hexagonal BN, B monovacancy, at the measured lattice, charge 0, spin 1/2, about C2v symmetry, nucleus: B with 3 N at 1.44 to 1.45 Å, 3.72 Å from the atom with the most spin, mean of 2 alike
functional: r²SCAN on HSE06 geometries
remark: may be spin-contaminated; in a test radical the isotropic part was over 25% off the all-electron value
isotropic ¹¹B hyperfine coupling a: 9.22 MHz
axial ¹¹B hyperfine coupling b (A∥ = a + 2b): 1.51 MHz

4H-SiC, C-site B paired with Si-site P, 4H polytype, charge +1, spin 1/2, on the quasi-cubic site of C and the quasi-cubic site of Si, about C1 symmetry, nucleus: B with 1 P at 1.87 Å and 3 Si at 1.95 to 2.02 Å, part of the defect and with the most spin
functional: DD-PBE0 on HSE06 geometries
isotropic ¹¹B hyperfine coupling a: 9.96 MHz
axial ¹¹B hyperfine coupling b (A∥ = a + 2b): 20.0 MHz
quadrupole coupling eQVzz/h of ¹¹B: 1.36 MHz
net spin on the atom (in its Voronoi cell): 0.279 electrons